DFT results

We ran HSE06 on the (10-10) surface plane of CsKNa2Te2 in P-3m1, no. 164 (film 13.9 angstroms in thickness) and found that its average nearest-neighbour interatomic distance is 3.227 Å, its slab thickness d between the centres of the outermost atoms is 12.42 Å and its minimum atomic pair distance r_min is 2.913 Å.
When SrRuNiSi2 in I-4m2 is calculated with PBEsol, the near-Fermi-level density of states (DOS, window half-width ≈ 0.4 eV) is 0.449 states/eV per atom.